First-principles data

r²SCAN+U gives Ba2LaCr2TaO8 [P4/mmm, no. 123] a d_NN(Ta–O) of 1.96 Å, a d_NN(Cr–O) of 2.01 Å, a d_NN(La–O) of 2.57 Å and a d_NN(Ba–O) of 2.86 Å. r²SCAN predicts that BaYZn3GaO7 [P63mc, no. 186] has a 5p orbital population per Ba atom (occupied states) of 5.9, a Ba 5p-band center vs. VBM (occupied states) of -11.57 eV, a 4d orbital population per Y atom (occupied states) of 1.2, an Y 4d-band center vs. VBM (occupied states) of -2.75 eV, a 3d orbital population per Zn atom (occupied states) of 9.9 and a Zn 3d-band center vs. VBM (occupied states) of -4.35 eV. HSE06 gives Ba3Te2S [Immm] a computed band gap of 2.30 eV. r²SCAN gives CsK4Pd3F12 [Im-3, no. 204] an EFG tensor eigenvalue V_zz for Cs of 0.00 ×10²¹ V/m², an EFG tensor eigenvalue V_zz for K of 2.06 ×10²¹ V/m², a K-site field-gradient asymmetry parameter of 0.00, a K NQCC (absolute value) of 3.01 MHz, a highest K NQR frequency of 1.50 MHz and an EFG tensor eigenvalue V_zz for F of 15.2 ×10²¹ V/m². r²SCAN gives Ca3GaAlGe2 [Imm2, no. 44] an EFG tensor eigenvalue V_zz for Ga of -3.71 ×10²¹ V/m², a Ga-site field-gradient asymmetry parameter of 0.12, a Ga NQCC (absolute value) of 15.3 MHz, a highest Ga NQR frequency of 7.68 MHz, an EFG tensor eigenvalue V_zz for Al of -1.21 ×10²¹ V/m² and an Al-site field-gradient asymmetry parameter of 0.88. r²SCAN predicts that Hf2MoZn [P4/mmm, no. 123] has a volume-normalized absorption cross section of a small nanosphere in water (400–700 nm) of 11 μm²/μm³ and a volume-normalized absorption cross section of a small nanosphere in water (700–1350 nm) of 7.6 μm²/μm³. r²SCAN+rVV10 gives C21H44LiN3Si2 [P1, no. 1] a d_NN(C–H) of 1.09 Å, a d_NN(C–N) of 1.47 Å, a d_NN(Si–N) of 1.68 Å and a d_NN(Li–N) of 1.89 Å. r²SCAN gives Y4Ni2InSn4 [C2/m] an ε″ (interband, 0.5 eV) of 34, an ε″ (interband, 0.75 eV) of 29, an ε″ (interband, 1 eV) of 31, an ε″ (interband, 1.25 eV) of 24, an ε″ (interband, 1.5 eV) of 22 and an ε″ (interband, 2 eV) of 19. r²SCAN shifted to the HSE06 gap gives Ca7CoN6 [Pbcn] a computed onset–gap separation (E_onset − E_gap) of 0.16 eV, an E_onset (direct absorption, α = 10/μm) of 2.36 eV, a direct absorption coefficient at 589 nm of 0.74 per μm and an ideal solar cell efficiency for a 0.5 μm thick absorber with direct absorption only of 19.8 %. r²SCAN shifted to the HSE06 gap predicts that FeSn2Te2F2 [P-4m2, no. 115] has a zero-frequency electronic refractive index of 3.22, an ion-clamped dielectric constant of 10.4, a refractive index at 589 nm of 3.73, a long-wavelength birefringence of 0.425, a birefringence at a wavelength of 589 nm of 0.781 and an E_onset (direct absorption, α = 1/μm) of 1.41 eV. r²SCAN+U+rVV10 gives Bi2MnCl8 [C2/m, no. 12] a mean atoms-in-molecules (AIM) basin volume for Bi of 19.4 Å^3, a mean atoms-in-molecules (AIM) basin volume for Mn of 11.5 Å^3 and a mean atoms-in-molecules (AIM) basin volume for Cl of 28.1 Å^3. r²SCAN predicts that Ba2CuGa7 [P4mm, no. 99] (remark: metallic, and in good metals electrons carry most of the heat) has a ratio of bulk to shear moduli (K/G) of 1.70, a longitudinal wave velocity of 3.99 km/s, a shear sound velocity of 2.29 km/s, a Debye-averaged speed of sound of 2.54 km/s, a Debye temp. of 271 K and a κ_L,min of 0.61 W/m-K.